free-standing (011) slab of polar orthorhombic (Pca21) ZrO2 with 4 cation layers, polar axis c, with 3 H2O taken up on each face and 1 × (H⁺ taken off on the positive face and H⁺ added on the negative face) per 38 Å² cell by one-shot HSE06 on r²SCAN+rVV10 orbitals and geometries (remark: not checked against measurements; rough, as the bare film leaves this phase) → ΔE_ads per cell for H2O on the clean film (negative for exothermic adsorption) -5.424 eV